Computed values

Compound  System  Theory  Remark  Result
gaseous In(C7H11N2)(Me)2 (C7H11N2 has SMILES CN(C)Cc1ccc[n-]1)  from the crystal with space group P21/c, 4 formula units per primitive cell, hypothetical packing copied from the Al analogue  rev-vdW-DF2  -  total dipole moment μ_tot 4.64 D; average In–N bond length 2.287 Å; average In–C bond length 2.169 Å
gaseous TaCl5  -  PBE0-D3(BJ)  -  magnitude of the electric dipole moment, μ 0.01 D; E(HOMO) -9.15 eV; theoretical HOMO-LUMO gap (E_LUMO − E_HOMO) 5.49 eV; zero-point energy 17.2 kJ mol⁻¹; standard entropy S° at 298 K 399 J/(mol K)
gaseous Al(tBu)3  -  PBE0-D3(BJ)  -  molecular dipole 0.14 D; orbital energy of the HOMO -6.40 eV; theoretical frontier orbital energy gap 5.63 eV; ZPE 951.7 kJ mol⁻¹; standard entropy S° at 298 K 565 J/(mol K); harmonic vibrational frequency of the most intense IR band 2991 cm-1
gaseous PbF4  -  PBE0-D3(BJ)  -  molecular dipole 0.02 D; orbital energy of the HOMO -12.15 eV; theoretical frontier orbital energy gap 6.68 eV; ZPE 18.0 kJ mol⁻¹; standard entropy S° at 298 K 342 J/(mol K); harmonic vibrational frequency of the most intense IR band 601 cm-1
gaseous Lu(OMe)3  -  PBE0-D3(BJ)  -  molecular dipole 0.06 D; orbital energy of the HOMO -7.05 eV; theoretical frontier orbital energy gap 5.52 eV; ZPE 321.7 kJ mol⁻¹; standard entropy S° at 298 K 495 J/(mol K); harmonic vibrational frequency of the most intense IR band 1208 cm-1
gaseous Ni(hfac)2  hfac: hexafluoroacetylacetonato  PBE0-D3(BJ)  a ground state's spin is unsure  molecular dipole 0.50 D; orbital energy of the HOMO -8.22 eV; theoretical frontier orbital energy gap 5.06 eV; ZPE 356.0 kJ mol⁻¹; standard entropy S° at 298 K 729 J/(mol K); harmonic vibrational frequency of the most intense IR band 1243 cm-1
gaseous GaC10H24N3, the monomer of Ga2(C6H14N3)2(Et)4  from the crystal with space group P-1, 1 formula unit per primitive cell  rev-vdW-DF2  -  total dipole moment μ_tot 0.67 D
gaseous Hf(NHSi(OSiH3)3)I3  -  ωB97X-D3(BJ)  -  μ_tot 3.72 D
Sn–I pair (neutral atoms, isolated)  μ < 0 if I is δ−, lowest-energy electronic solution found  scalar-relativistic r2SCAN  -  μ at 0.8 Å separation -1.67 D; μ at 0.9 Å separation 0.62 D; μ at 1 Å separation 1.41 D; μ at 1.1 Å separation 1.97 D; μ at 1.2 Å separation 2.24 D; μ at 1.3 Å separation 2.39 D
gaseous HfI3  -  ωB97X-D3(BJ)  -  μ_tot 0.01 D
gaseous Fe(CO)5  -  PBE0-D3(BJ)  -  molecular dipole 0.00 D; orbital energy of the HOMO -7.35 eV; theoretical frontier orbital energy gap 6.21 eV; ZPE 114.2 kJ mol⁻¹; standard entropy S° at 298 K 425 J/(mol K); harmonic vibrational frequency of the most intense IR band 2108 cm-1
gaseous BH3(NH3)  -  PBE0-D3(BJ)  -  molecular dipole 5.32 D; orbital energy of the HOMO -7.80 eV; theoretical frontier orbital energy gap 6.99 eV; ZPE 183.9 kJ mol⁻¹; standard entropy S° at 298 K 239 J/(mol K); harmonic vibrational frequency of the most intense IR band 2499 cm-1